Simulation summary

r2SCAN+rVV10 run on AlMe2(OiPr) adsorbed on bare cubic TaN(100), distorted, non-dissociative adsorption, θ = 0.65 nm⁻² (remark: the thin slab distorts; the surface is metastable, as it has a lower form) finished: closest bonding distance of adsorbate C to surface Ta = 2.59 Å, closest bonding distance of adsorbate H to surface Ta = 2.31 Å, closest bonding distance of adsorbate O to surface Ta = 2.14 Å, closest bonding distance of adsorbate Al to surface N = 1.87 Å, maximum change in Al–O bond length upon adsorption = 0.123 Å, maximum change in Al–C bond length upon adsorption = 0.074 Å